Simulation summary

LDA run on AgCuZnSiTe2Se2 (space group P1) finished: computed band gap = 0.55 eV